Within r²SCAN, Ca₃Si₄ [Immm, no. 71] is found to have a nearest neighbours (Si–Si) of 2.38 Å and a nearest neighbours (Ca–Si) of 3.06 Å.